compound, space group, system, method, remark, result
amorphous InZnO_x (In/Zn = 1/3), -, "Zn atom (bonded to 4 O; 2.77 Å from the defect) at interstitial H (charge -1; as a hydroxyl; nearest metals Zn at 2.3 Å, Zn at 2.4 Å, In at 2.7 Å, Zn at 2.7 Å and Zn at 2.8 Å)", DFT-r2SCAN, "such values missed their lab check; a learned potential made the glass; it may ionize in a larger cell; metals trap two of the electrons, and in HSE06 such forms are almost never as stable as charge +1", C_Q(⁶⁷Zn) 26.9 MHz; asymmetry ηQ of the quadrupole coupling tensor 0.61
α-Al2O3, R-3c, "Hf on Al's site next to interstitial H, charge -1, C1 but nearly C3 symmetry, local vibrational mode: the highest of 3, mainly a stretch of Hf-H", RPBE at r2SCAN's lattice, -, ω_harm 2363 1/cm
bare wurtzite ZnO(10-10), -, "ordered monolayer of the phosphonic acid C18H39O3P (R-PO(OH)2 → RPO3H* + H*, R = octadecyl, H* on a surface anion), 2.98 molecules per nm², 1 per cell", rev-vdW-DF2, this kind of calculation missed its lab check; such tilts were far too large, chain tilt with respect to the substrate normal 60 deg
InGaZnO4 quenched into the amorphous state at 270 K ps⁻¹, -, "O atom (bonded to 1 In, 1 Ga and 1 Zn; 3.47 Å from the defect) at interstitial H (charge +1; as a hydroxyl; nearest metals Ga at 2.3 Å, Zn at 2.5 Å, Zn at 2.6 Å, Ga at 2.6 Å and Zn at 2.8 Å)", LAK on r2SCAN geometries, such values missed their lab check; a learned potential made the glass; includes a lasting rearrangement of the glass, ¹⁷O quadrupole coupling constant (C_Q) 4.11 MHz
fluorinated rutile SnO2(110) surface with F coverage of 9.3 nm⁻², -, "reaction Sn* + 4 F* + 3 Sn(acac)2(g) → Sn vacancy + SnF(acac)3(g) + 3 SnF(acac)(g) at a top Sn atom (originally bonded to 5 O and 1 F), 1.29 nm² slab cell", r2SCAN+rVV10, this method missed its lab check on which materials etch; sensitive to the slab's thickness, overall reaction energy per removed atom 4.91 eV
C in place of one Si atom 3.1 Å below the Ni-terminated δ-Ni2Si(100) surface, -, axes b < a < c, rev-vdW-DF2, -, height of the carbon atom over the uppermost atoms of the pristine surface -3.13 Å; C off-centering distance 0.22 Å; shortest C–Ni distance 1.94 Å; net Bader charge of C -0.71 e; Δr_max (host atoms) 0.49 Å
the Ca vacancy on Ca-terminated C15 Al2Ca(100), -, "ideal cut, lowest-energy termination", DFT-r2SCAN, not checked against measurements; this ideal face wouldn't be stable in equilibrium, Vineyard attempt frequency (along the faster of two perpendicular surface axes) 21 THz; magnitude of the saddle's imaginary frequency (along the faster of two perpendicular surface axes) 1.4 THz
"polar orthorhombic (Pca21) HfO2 with Al on 6.25% of the cation sites, Ti on 3.12% of the cation sites and compensating vacancies on 1.56% of the O sites", -, "stress-free, one quasi-random Hf29Al2TiO63 cell", r2SCAN+rVV10, -, mean atomic charge of Al from Bader analysis 2.59 e; mean atomic charge of Hf from Bader analysis 2.73 e; mean atomic charge of Ti from Bader analysis 2.35 e; mean atomic charge of O from Bader analysis -1.37 e
H at an interstitial site in amorphous In-Ga-Zn oxide (In:Ga:Zn = 2:3:1 at. ratio), -, mean over O sites coordinated by 1 In and 3 Ga, DFT-r2SCAN, a learned potential made the glass; not checked against measurements, "energy relative to the average O site, charge +1 0.30 eV"
N vacancy near the interface of SiO2 on polar GaN surfaces, -, "GaN (0001) Ga-face against SiO2, interface 1, 1.3 Å into GaN, site bonded to 4 Ga", DFT-HSE06, one site in one model; one charge is only metastable; the defect moves or rebonds away from this site; includes a wider rearrangement of the stack; this method missed its lab check, "ε(-1/-2) − E_VBM, GaN 4.34 eV; Ec − E(-1/-2), GaN -1.13 eV; defect level (-1/-2) above EV of a-SiO2 5.37 eV; CTL (-1/-2) depth below the a-SiO2 CBM 2.10 eV; ε(-1/-3) − E_VBM, GaN 4.28 eV; Ec − E(-1/-3), GaN -1.07 eV"
N-terminated rock-salt TaN(111) / bcc W(110) junction, -, "written bottom/top, 5:6 surface unit cells matched, mismatch strain up to 1%, each crystal twisted by 19° from the previous one (close-packed rows)", DFT-r2SCAN, an idealized interface, "net Bader charge per unit area of the lower TaN -6.4 e/nm²; Bader charge transfer per unit area, top W (positive when this W donates electrons) 6.4 e/nm²"
W(110) (clean surface), -, "pentakis(dimethylamido)tantalum adsorbed on a full inhibitor layer of (dimethylamino)trimethylsilane (bound by SiMe3(NMe2) → SiC5H14N* + ½ H2; 2.0 per nm²), in-plane cell area 1.48 nm², pressure of the gas 10 Pa", transition-state theory on rev-vdW-DF2//r2SCAN+rVV10, not checked against measurements; with estimated vibrations, "log₁₀ of the equilibrium fractional surface coverage of the undissociated molecule at 250 °C, reactions excluded -11.5"